r2SCAN+rVV10 run on Ge2Bi2S2Te3 in R3m, +1.6% biaxial strain in the (0001) plane finished: hole effective mass (harmonic mean over directions) = 0.452 m_e, energy difference ΔE with respect to the unstrained lattice = 3.476 meV per atom, mean in-plane stress σ_∥ (positive = tensile) = 1.227 GPa
LDA run on Co₆IrTa in #123 (remark: doubtful: the smearing may have much effect on the result) finished: magnetic moment per atom = 0.27 μB per atom
HISS run on C6H4S4 in P21/c finished: computed VBM–CBM gap = 2.62 eV
PBEsol run on La₂RbCsO₄ in #187, uniaxial [11̄00] strain of -2% finished: CBM effective mass = 0.62 m_e